Calculated properties

| compound | space group | system | method | remark | result | lab value |
|---|---|---|---|---|---|---|
| Ba2CaB2N4 | Cmmm | (201) surface | r²SCAN+rVV10 | perhaps lowered by a distortion | surface energy γ 1.07 J m-2 | - |
| IrGa2 | Fm-3m | - | DFT-r2SCAN | - | formation enthalpy -0.43 eV/atom | - |
| AgNbO2F2 | Cmmm | - | DFT-r2SCAN | - | formation enthalpy -2.42 eV/atom | - |
| Li2CaHf2N4 | R-3m | neutral N vacancy, N-rich | DFT-r2SCAN | - | E_form 4.03 eV | - |
| CaHg2Cd2O4(OH)Cl | C2/m | - | HSE06+D3 | - | magnetic moment 0.00 Bohr magnetons per atom | - |
| ordered Sr0.5Ca0.5HfO3 | Pmc21 | - | evGW0 | - | computed bandgap 7.06 eV | - |
| barium disilicate (BaSi2O5) | P21/c | - | DFT-HSE06 | - | computed bandgap 6.57 eV | - |
| LaNb3O9 | P212121 | - | DFT-r2SCAN | - | volume per atom 12.2 A^3/atom | - |
| Na2WO4 | C2/c | - | DFT-r2SCAN | - | formation enthalpy -2.30 eV/atom | Na2WO4 (cubic, Fd-3m): formation enthalpy -1541.8 kJ/mol (298 K) |
| ZnTaNbO6 | Pbcn | - | DFT-HSE06 | - | computed bandgap 4.44 eV | - |
| Re23OsAl24Si24 | Amm2 | - | DFT-r2SCAN | - | formation enthalpy -0.47 eV/atom | - |
| Na2Ba2O3 | R-3m | - | r²SCAN+rVV10 | - | density 5.03 g cm⁻³; E_coh per atom 4.37 eV/atom | - |